First-principles data

LDA run on ScBr2I [C2/m] (remark: doubtful: it includes the strain energy of another functional's geometry) finished: formation energy = -1.9 eV per atom
RPA@r2SCAN run on ZnNiRhSc [F-43m] finished: formation energy = -0.6 eV per atom